First-principles data

r²SCAN+rVV10 run on free-standing SnO2 in the rutile structure (P42/mnm, (101) slab, thickness = 2 cation layers), bare (remark: not checked against measurements) finished: avg. cation Bader charge, cation layer no. 1 from surface, avg. of both faces = 2.47 e